DFT results

HfO₂, tetragonal, S.G. P42/nmc, cation sites 6.25% Lu and 6.25% Nb, stress-free, one quasi-random Hf28Lu2Nb2O64 cell by DFT-PBEsol (remark: not checked against measurements; the tetragonal cell is distorted, and is tetragonal only on average) => computed energy band gap (counting any defect levels) 3.4 eV
a 6-layer stack of MoSe2 in AbA BcB CaC AbA BcB CaC stacking, sites lettered from the bottom, anions in capitals by HSE06 on r2SCAN+rVV10 geometries (remark: not checked against measurements) => computed energy band gap 1.4 eV
polar orthorhombic (Pca21) HfO2 with uncompensated vacancies on 3.12% of the O sites, (111) film at 0% biaxial strain, Hf32O62 cell by DFT (LDA) (remark: not checked against measurements) => computed energy band gap (counting any defect levels) 1.3 eV
4-layer stack of BN in Ab Bc Ab Bc stacking, sites lettered from the bottom, anions in capitals by r2SCAN+rVV10 (remark: not checked against measurements) => computed energy band gap 4.9 eV